| Compound | Method | Remark | Harmonic ΔG$_{ads}$ at 200 °C, 10 Pa [eV] | Harmonic ΔG$_{ads}$ at 300 °C, 10 Pa [eV] | Harmonic ΔG$_{ads}$ at 400 °C, 10 Pa [eV] |
|---|---|---|---|---|---|
| Rh(CH2CHCH2)(CO)2 adsorbed on Rh(111) | rev-vdW-DF2 | this method missed its lab check on binding energies | -1.83 | -1.54 | -1.25 |
| adsorbed SiBr$_3$CH$_3$ on Si–Ti-terminated C54-TiSi$_2$(131) (lattice constants ordered a < b < c) | r²SCAN+rVV10//rev-vdW-DF2 | the same calculation in rev-vdW-DF2 missed its lab check on binding energies | 0.09 | 0.35 | 0.60 |
| CHCCHCHCCH* on Mo(111) | RPBE//rev-vdW-DF2 | the same calculation in rev-vdW-DF2 missed its lab check on binding energies | -3.78 | -3.44 | -3.11 |
| c-[CH(SiH$_3$)CHCHCHCH] adsorbed on CoSi$_2$(111) with Si termination | rev-vdW-DF2 | this method missed its lab check on binding energies | 0.61 | 0.89 | 1.17 |
| cyclo-CH$_2$CH$_2$CH$_2$CH$_2$CH$_2$CH$_2$CHCH adsorbed on Ir(211) | rev-vdW-DF2 | this method missed its lab check on binding energies | -1.02 | -0.74 | -0.46 |
| SiF$_2$I$_2$* on Co/Si-terminated CoSi(100) | rev-vdW-DF2 | this method missed its lab check on binding energies | 0.07 | 0.33 | 0.59 |
| cyclo[CH2CH2CH2CHCH] adsorbed on Al-terminated γ-TiAl(110) | optB88-vdW//rev-vdW-DF2 | the same calculation in rev-vdW-DF2 missed its lab check on binding energies | 0.60 | 0.84 | 1.07 |
| CH3OH adsorbed on Ru(10-15) | r²SCAN+rVV10//rev-vdW-DF2 | the same calculation in rev-vdW-DF2 missed its lab check on binding energies | -0.01 | 0.22 | 0.45 |
| SiCl$_3$N(CH$_3$)$_2$ on Si-terminated Mo$_5$Si$_3$(110) | r²SCAN+rVV10//rev-vdW-DF2 | the same calculation in rev-vdW-DF2 missed its lab check on binding energies | 0.73 | 0.99 | 1.26 |
| AlBrCl$_2$* on Al/Sc-terminated Al$_3$Sc(111) | RPBE//rev-vdW-DF2 | the same calculation in rev-vdW-DF2 missed its lab check on binding energies | 0.23 | 0.48 | 0.73 |
| SiCl$_2$ on Si-terminated TiSi(210) (b < c < a setting) | optB88-vdW//rev-vdW-DF2 | the same calculation in rev-vdW-DF2 missed its lab check on binding energies | -1.10 | -0.84 | -0.58 |
| MoCl$_5$ surface species on tetragonal MoSi$_2$(110) with Mo and Si in the outermost layer | optB88-vdW//rev-vdW-DF2 | the same calculation in rev-vdW-DF2 missed its lab check on binding energies | -4.25 | -3.96 | -3.67 |
| SiCl$_2$(CH$_3$)$_2$* on Cu(111) | rev-vdW-DF2 | this method missed its lab check on binding energies | 0.77 | 1.01 | 1.24 |
| CO$_2$ on Si-terminated TaSi$_2$(10-12) | rev-vdW-DF2 | this method missed its lab check on binding energies; the surface itself rearranges; some starts fell apart, so it may be short-lived | 0.55 | 0.80 | 1.05 |
| HI on the Si-terminated PtSi(011) surface (axes b < a < c) | rev-vdW-DF2 | this method missed its lab check on binding energies; some starts fell apart, so it may be short-lived | 0.74 | 0.94 | 1.15 |
| CF$_3$CHCHC(CF$_3$)O adsorbed on the Al-terminated θ-CuAl$_2$(001) surface | optB88-vdW//rev-vdW-DF2 | the same calculation in rev-vdW-DF2 missed its lab check on binding energies | -2.00 | -1.67 | -1.35 |